Calculated properties

transition-state theory with Eckart tunneling on PW6B95-D3(BJ)//ωB97X-D3(BJ) run on gas-phase proton-transfer reaction CrO2Cl2 + N2H4 → CrO2(NH2NH)Cl + HCl (remark: the same calculation in ωB97M-V missed its lab check on rates) finished: log10 of the rate constant in cm³ molecule⁻¹ s⁻¹ (100 °C, high-pressure limit) = -18.0, log10 of the rate constant in cm³ molecule⁻¹ s⁻¹ (200 °C, high-pressure limit) = -17.4, log10 of the rate constant in cm³ molecule⁻¹ s⁻¹ (300 °C, high-pressure limit) = -17.0, log10 of the rate constant in cm³ molecule⁻¹ s⁻¹ (400 °C, high-pressure limit) = -16.6
r2SCAN on HSE06 geometries run on monoclinic zirconia (P21/c, No. 14), rhodium at the zirconium position, charge +2, spin 3/2, about C1 symmetry, nucleus: Zr with 7 O at 2.03 to 2.29 Å, 3.8 Å from the atom with the most spin (remark: hardly checked against measurements for such a metal; a lower, rearranged state exists; the isotropic part lacks core polarization; in a test radical the isotropic part was over 25% off the all-electron value) finished: axial ⁹¹Zr hyperfine coupling b (A∥ = a + 2b) = 0.35 MHz
ωB97M-V/C-PCM//B3LYP-D4 run on the aqueous cleavage of the Si-N bond of Si(NH2)2(OH)-N(SiH3)2 (a cluster model of silicon nitride) by HF2⁻ with NH4⁺, 3 further explicit waters, etchant at 1 mol/L, its parts already together, associative path (remark: this method missed its lab check) finished: Gibbs energy of the product complex relative to the separated reactants (25 °C) = -42.9 kJ/mol
transition-state theory with Eckart tunneling on ωB97M-V//ωB97X-D3(BJ) run on gas-phase protolysis Ta((CH3)3CN)(N(CH3)2)3 + N2H4 → Ta((CH3)3CN)(N(CH3)2)2(NH2NH) + HN(CH3)2 (remark: this method missed its lab check on rates) finished: log10 of the rate constant in cm³ molecule⁻¹ s⁻¹ (100 °C, high-pressure limit) = -16.5, log10 of the rate constant in cm³ molecule⁻¹ s⁻¹ (200 °C, high-pressure limit) = -16.3, log10 of the rate constant in cm³ molecule⁻¹ s⁻¹ (300 °C, high-pressure limit) = -16.1, log10 of the rate constant in cm³ molecule⁻¹ s⁻¹ (400 °C, high-pressure limit) = -15.9
PW6B95-D3(BJ)//ωB97X-D3(BJ) (ωB97X-V for some structures) run on the gas-phase ligand exchange WH(O)F3 + AlH3 → WH2(O)F2 + AlH2F (remark: not checked against measurements; the saddle lies below the separated products) finished: activation enthalpy at 298 K (from separated reactants, singlet path) = -84.9 kJ/mol
r²SCAN run on a-In–Ga–Zn–O with cation ratio In:Ga:Zn = 2:1:2, Ga atom (bonded to 4 O; 3.80 Å from the defect) at interstitial H (charge +1; as a hydroxyl; nearest metals Zn at 2.4 Å, Zn at 2.4 Å, In at 2.5 Å, In at 2.6 Å and Ga at 2.7 Å) (remark: not checked against measurements; a learned potential made the glass; without the cell's charged background, about 0.2 eV higher per unit of positive charge; with the core hole its sign may differ) finished: initial-state Ga 1s binding-energy shift (relative to its element's mean in the defect-free film) = -0.02 eV, initial-state Ga 1s binding-energy shift (relative to the same atom without the defect) = 0.07 eV
HSE run on rutile TiO2 (P42/mnm), Ir on Ti's site, net spin 0 μB at charge -1 and 1 μB at charge -2 (remark: depends on the cell's size; such energies were too low in their lab check) finished: vertical photoionization energy (electron release from charge -2) = 1.23 eV
r2SCAN+rVV10 run on a-GeO2, reaction Ge-O + NH3 → Ge-NH2 + H-O of one molecule with one Ge-O bond, at one 1.76 Å bond picked as typical, with the attacked Ge bonded to O at 1.74, O at 1.75, O at 1.76 and O at 1.77 Å, and the leaving O to 2 Ge at an angle of 126° to the bond (remark: this method missed its lab check on reaction energies; a learned potential made the glass; other bonds change too; the attacked bond doesn't fully break) finished: free energy of reaction (each gas at 1 bar, 25 °C) = 0.58 eV, free energy of reaction (each gas at 1 bar, 400 °C) = 1.24 eV, free energy of reaction (each gas at 1 bar, 900 °C) = 2.08 eV
optB88-vdW//rev-vdW-DF2 run on the reaction WO2Cl2* → WOCl2* + O* on Si-terminated tetragonal WSi2(112) precovered with 8.0 Cl per nm², 1.24 nm² cell (remark: the same calculation in rev-vdW-DF2 missed its lab check on clean surfaces' barriers; the surface itself rearranges; the layer rearranges into a higher form than its reference, and a lower one may exist; an adsorbed state may be short-lived; the layer has a lower arrangement that the search missed; may include a further rebuilding of the surface) finished: activation barrier from the adsorbed reactant = 0.76 eV
r²SCAN run on amorphous In-Ga mixed oxide with a molar In-to-Ga ratio of 1:5, O atom (bonded to 3 Ga; to 4 Ga without the defect; 3.06 Å from the defect) at an O vacancy (charge 0; the missing O was bonded to 1 In and 2 Ga; nearest metals Ga at 1.6 Å, Ga at 2.1 Å, In at 2.2 Å, Ga at 3.0 Å and Ga at 3.3 Å) (remark: such values missed their lab check; a learned potential made the glass) finished: quadrupole coupling C_Q of ¹⁷O = 2.88 MHz, field-gradient asymmetry η = 0.58
HSE06-D3(BJ)//r2SCAN+rVV10 run on chlorinated (-111) facet of m-HfO2 carrying 9.2 Cl per square nanometre, ligand transfer Cl* + CF3COOH → CF3COO* + HCl, which hands CF3COO to a top Hf atom (originally bonded to 4 O and 3 Cl), 1.31 nm² cell (remark: not checked against measurements; includes the strain of a crowded layer) finished: adsorption energy before reaction (negative if bound) = -0.53 eV, reaction energy (from the separated reactants to the separated products, in the surface's lowest form found) = -0.26 eV
BEEF-vdW on rescaled rev-vdW-DF2 geometries run on one palladium atom incorporated on the nickel sublattice of NiAl at 2.1 Å below the Al/Ni-terminated (110) face (remark: the same calculation in rev-vdW-DF2 missed its lab check on pure metals) finished: substitution energy (Pd taken from solid Pd, Ni returned to ferromagnetic solid Ni) = -0.16 eV, segregation energy (from the like site 4.2 Å deep, negative if this site is favored) = -0.07 eV